First-principles data

RPBE on r²SCAN geometries run on monoclinic ZrO2 (-111) slab, initially bare and then modified by exchanging O for 2 Br (6.8 per nm²), recoil ejection of ZrBr3 from the surface, 1.33 nm² cell, 0 K, initial velocity along the outward normal given to the whole ZrBr3 unit, which is anchored by 3 Zr-Br bonds and whose Zr sits 2.12 Å below the top atom (remark: not checked against measurements) finished: frozen-geometry removal energy E_rem of neutral ZrBr3 = 3.27 eV
rev-vdW-DF2 on r²SCAN+rVV10 geometries run on Hf2Si2O5N2 in the amorphous state, reaction Si-O + H2 → Si-H + H-O of one molecule with one Si-O bond, at one 1.59 Å bond picked as typical, with the attacked Si bonded to 2 O and 2 N, and the leaving O to 1 Si and 1 Hf at an angle of 171° to the bond (remark: the same calculation in r2SCAN+rVV10 missed its lab check on reaction energies; a learned potential made the glass; the search is unsure in glasses with a metal; the attacked bond doesn't fully break) finished: product-state energy with the free molecule plus empty glass as the zero of energy (negative = more stable) = 1.29 eV
r²SCAN ΔSCF run on amorphous ternary oxide containing gallium and zinc in a mole ratio of 1 to 1, Ga atom (neighbours O at 1.81, 1.83 and 1.94 Å; H at 1.61 Å; nearest metal Ga at 3.05 Å; 1.61 Å from the defect) at an O vacancy holding two H (charge 0; as two H on metals; the missing O was bonded to 1 Ga and 2 Zn; nearest metals Ga at 1.8 Å, Zn at 2.0 Å, Zn at 2.1 Å, Zn at 2.8 Å and Zn at 3.7 Å) (remark: not checked against measurements; a learned potential made the glass) finished: ΔEB(Ga 2p) with respect to the pristine-film Ga average = 0.31 eV
rev-vdW-DF2 run on uncoated TiN(100) substrate, ordered monolayer of the sulfonic acid C4H10O3S (R-SO3H → RSO3* + ½ H2, R = butyl), Γ = 3.2 molecules nm⁻², 2/cell (remark: this kind of calculation missed its lab check; such changes were mostly too negative) finished: work function difference (coated minus uncoated) = 0.84 eV
RPBE ΔSCF on r²SCAN+rVV10 geometries run on bare Co(0001), C atom (bonded to H, 2 C and Mg; one of 3 alike) of intact adsorbed MgCp2, coverage 1.19 per nm² (remark: its lab check passed, but had no case like this; partly dissociated, with a bond stretched by over 18%; at best metastable, as a reacted form is lower) finished: C 1s BE (vs. EF, one-point calibration to experiment) = 284.33 eV
RPBE on r²SCAN geometries run on nickel disilicide (NiSi2) (Fm-3m, no. 225), Ni-site Pd (remark: not checked against measurements) finished: solution energy of Pd relative to bulk Pd and bulk Ni = 0.65 eV
HSE06 run on Si• dangling bond, back-bonded to O, O and Ge, near the SiO2/Ge(001) interface, 1.1 Å into the amorphous SiO2 from interface 2, total charge 0, reaction: Si• + NH3 → Si-NH2 + H (remark: one path at one site in one model; the bonds that change differ from those named; the released atom ends up bonded, not free; an end point may not be fully relaxed; more than one step, with one saddle converged; not checked against measurements) finished: energy of the transition state with respect to the neutral dangling bond plus free NH3 = 0.37 eV
HSE06 run on Be-Ge co-doped wurtzite GaN with 4.17% Be and 4.17% Ge on the cation sites, stress-free, Ga44Be2Ge2N48 SQS supercell, one configuration, monodomain (remark: not checked against measurements) finished: piezoelectric stress coefficient e33 = 0.73 C m⁻², piezoelectric stress coefficient e31 = -0.39 C m⁻², piezoelectric stress coefficient e15 = -0.27 C m⁻², e31,f = -0.57 C m⁻²
PBEsol on HSE06 geometries run on wurtzite GaN (P63mc), Rh on Ga's site, charge +1, spin 1/2, about C1 symmetry, nucleus: Ga with 4 N at 1.93 to 1.98 Å, 3.25 Å from the atom with the most spin (remark: the isotropic part lacks core polarization) finished: gallium-69 contact hyperfine constant = 41.0 MHz, ⁶⁹Ga anisotropic hyperfine parameter b (A∥ = a + 2b) = 3.27 MHz
RPBE//rev-vdW-DF2 run on HCOOH* → CHOH* + O* on ethylbenzene-precovered Mo(321) (1.2 molecules/nm²), 1.67 nm² cell, PhEt: ethylbenzene (remark: any barrier to entering the layer is left out) finished: apparent activation energy relative to the gas-phase reactant = -0.54 eV
PBEsol run on perovskite CaTiO3 with 1 Ti replaced by In and 1 O by F in a supercell of 8 formula units, most stable configuration found, fully relaxed cell, P1 symmetry (remark: not checked against measurements) finished: computed energy gap = 2.37 eV
harmonic transition-state theory on rev-vdW-DF2 run on reaction Ru(chd)(CO)3* → Ru(CO)3* + chd* on Al-terminated RuAl(100) precovered with 4.3 C2H5 per nm², 1.61 nm² cell, chd: 1,3-cyclohexadiene (remark: this method missed its lab check on clean surfaces' barriers; may be too fast, as any rise to the separated fragments isn't counted) finished: 200 °C forward rate constant, log10(k/s⁻¹) = 3.8, 300 °C forward rate constant, log10(k/s⁻¹) = 5.3, 400 °C forward rate constant, log10(k/s⁻¹) = 6.4